Simulation summary

(112̄0) trigonal HgS₂Zn surface (P3m1), 8.0 Å film
functional: GGA-PBE
surface energy γ: 0.16 J/m²

HgIn (R-3m), (11-20) surface, 11.1 Å film
functional: PBE+D3
remark: doubtful: it includes the strain energy of another functional's geometry
surface energy γ: 0.54 J/m²